formula, symmetry, theory, average Cr-site bond length (6 nearest neighbors) [Å]
monoclinic PbCr2I6, "C2/m, no. 12", r2SCAN+rVV10, 2.894